Computed values

Q: What does ωB97X-D3(BJ) give for gaseous SMe⁺ (singlet, rearranged, cation of: methanethiyl radical)?
A: The stockholder (Hirshfeld) charge on S is 0.43 e.

Q: What does ωB97X-D3(BJ) give for gaseous S(OEt)2 (name: diethoxosulfur)?
A: The stockholder (Hirshfeld) charge on S is 0.12 e and the Hirshfeld charge on each ethoxo ligand is -0.06 e.